Q: What does RPBE//rev-vdW-DF2 give for the reaction Ni(tmeda)Cl* → NiCl* + tmeda* on Ni-terminated δ-Ni2Si(100) (axes b < a < c) (tmeda: tetramethylethylenediamine) (remark: the barrier may be far too high, as the path may not begin at the reactant's lowest pose)?
A: The activation barrier from the adsorbed reactant is 0.37 eV.

Task: estimate the LAK on r2SCAN geometries result for an O atom (bonded to 2 Ga and 1 Zn; 2.73 Å from the defect) (the higher in coupling of 2 such) at an O vacancy holding two H (charge 0; as two H on metals; the missing O was bonded to 2 Ga and 2 Zn; nearest metals Ga at 1.9 Å, Zn at 2.3 Å, Zn at 2.7 Å, Zn at 3.0 Å and Ga at 3.0 Å) in amorphous gallium-zinc oxide (1:1 Ga:Zn) (remark: such values missed their lab check; a learned potential made the glass).
Answer: quadrupole coupling C_Q of ¹⁷O 5.85 MHz

Task: estimate the optB88-vdW//r2SCAN+rVV10 result for the reaction [C4H9O3P]H* + Mo(NtBu)2(NMe2)2 → [C4H9O3P]Mo(NtBu)2(NMe2)* + HNMe2 (Mo(NtBu)2(NMe2)2 = bis(tert-butylimido)bis(dimethylamido)molybdenum) at a full inhibitor layer of butylphosphonic acid (bound by BuPO3H2 + OH* → PC4H10O3* + H2O; 3.4 per nm²) on amorphous SiO2 with 4.1 OH per nm² (1.45 nm² cell) (remark: not checked against measurements; one patch of a glass that a learned potential made; the slab has a lower form).
Answer: reaction energy (from the separated reactants to the adsorbed products) -1.37 eV and reaction energy (from the separated reactants to the separated products) -0.78 eV

Task: estimate the DLPNO-CCSD(T)/CBS//B3LYP-D4 plus ωB97M-V/SMD solvation with no outer waters result for the aqueous-phase ligand exchange [Cu(H₂O)₄]⁺ + C₂H₃O₂⁻ → [Cu(C₂H₃O₂)(H₂O)] + 3 H₂O (ligand, in any protonation state: acetate) (remark: the same calculation in ωB97M-V/SMD missed its lab check; the method's mean absolute error on like measurements is 9.5 log units).
Answer: log10 of the binding constant at 25 °C 11.8